Calculated properties

Within r²SCAN, MgMoTeO6 (magnesium telluromolybdate) in P2_12_12, No. 18 is found to have a calculated band gap of 3.4 eV.
KNaSi8 in Pm, No. 6 was studied in r²SCAN+rVV10, where its energy of formation equals 0.0 eV/atom.
Y12Ni5Ga2 in Imm2, No. 44 was studied in r²SCAN, where its volume equals 24 Å³/atom.
Li3Mg2ZnN3 in I-4m2, No. 119 was studied in r²SCAN, where its net moment equals 0.0 μB/atom.
α-germanium selenide was studied in r²SCAN+rVV10, where its energy of formation equals -0.2 eV/atom. Measurements on it find a formation enthalpy of -50.3 kJ/mol (298.15 K).
Within PBEsol+DMFT at 600 K, MnSeO3 (manganese selenite) in R-3, No. 148 (double counting: following, kelvin: 600) is found to have a magnetic ions' share of the states at the poorer edge of the gap by DMFT, taken as 0 if there is no gap or a wide band sets it of 3 % and a mean lasting moment of the Mn atoms by DMFT of 4.8 μB.
Within an optimally tuned hybrid (PBE-based), Li2ZrN2 (lithium zirconium nitride) in P-3m1, No. 164 is found to have a tuned share of exact exchange at short range of 17.1 % and a spread of the Wannier function that it's tuned on of 1.84 Å².
Tl2PtI6 in P4/mnc, No. 128 (compare: mixture) was studied in RPBE against the same mixture, where its energy in RPBE above the mixture of its competing phases equals -3 meV per atom.
Within PBE, CaPdSn in Pnma, No. 62 is found to have a density of 6.34 g/cm³, an energy above competing phases of -47 meV/atom, a cohesive energy of 3.73 eV/atom and a states at Fermi level of 0.41 per eV per atom.
Within r²SCAN, Na2Y2SnTe5 in R3m, No. 160 is found to have a volume of 32 Å³/atom.
Within PBE, Mg2Ta2Ir3Pt in P4_2/mcm, No. 132 is found to have an energy of formation of -0.6 eV/atom.
Within r²SCAN, LiSiON in Pmn2_1, No. 31 is found to have an energy of formation of -2.0 eV/atom.